Calculated properties

Formula, Space group, Case, Theory, Remark, Result, experiment
ilmenite-type ZnTiO3, R-3, -, "r2SCAN+rVV10 with independent particles and HSE06's gap, where absorption reaches 1 per μm", "by direct transitions alone, 0.11 eV above the indirect gap", E(α = 1 μm⁻¹) 4.88 eV, -
zinc-blende ZnS, F-43m, -, HSEsol, -, calculated band gap 3.29 eV, "band gap 3.8 eV (cubic, single crystal)"
(101)-oriented MnCoAs surface, Pnma, -, r2SCAN meta-GGA, -, electron work function 4.17 eV, -
LaMg2Bi2, P-3m1, -, "r2SCAN, from the Fermi surface", -, average unscreened plasma frequency 3.19 eV, -
ScZr4N4, C2/m, (31-2) surface, r2SCAN meta-GGA, -, γ_surf 1.56 J m-2, -
orthorhombic Y2TiO5, Pnma, -, HSE06 hybrid DFT, -, calculated direct band gap 5.33 eV; bandgap calculated with spin–orbit coupling (SOC) 5.19 eV, -
LaRhTeO6, P-31c, -, r2SCAN+rVV10, -, volumetric mass density 6.32 g/cc; E_hull (compound itself excluded from the hull) -38 meV per atom; E_coh per atom 5.25 eV atom⁻¹, -
Bi, Im-3m, -, r2SCAN+rVV10, -, intermediate-to-maximum principal plasma frequency ratio 1; flat-surface solar absorptance 16 %; luminous transmittance in daylight (200 nm film) 0.00 %; quasi-static Q_LSPR (−ε_1/ε_2) at 555 nm 1.35; R(555 nm) 79 %; absolute reflectance anisotropy between polarizations at 555 nm 0 points, -